Computed values

ZnCoPO5H (space group P-1) by r2SCAN+U -> calculated minimum vertical gap between the valence and conduction bands 3.58 eV
Zr2HS3Br3 (space group Cm) by HSE -> calculated minimum vertical gap between the valence and conduction bands 2.05 eV
potassium tetrahydroborate (space group R3m) by HSE -> calculated minimum vertical gap between the valence and conduction bands 7.45 eV
Ga2SrIBr5 (space group P2_12_12_1) by HSE -> calculated minimum vertical gap between the valence and conduction bands 4.20 eV